First-principles data

compound & case & method & remark & ligand uptake energy (negative = exothermic) [eV] \\
\hline
LaF$_3$(0001) facet & reaction La* + F* + SiH4(g) → LaH* + SiH3F(g) at a top La atom (originally bonded to 9 F), periodic surface cell, 1.33 nm² in area & ωB97M-V//r2SCAN+rVV10 & not checked against measurements & 1.15 \\